compound	symmetry	functional	cell volume per atom [Å3/atom]
C$_3$Si$_5$	P$\bar{4}$m2	GFN1-xTB (tight binding)	13.5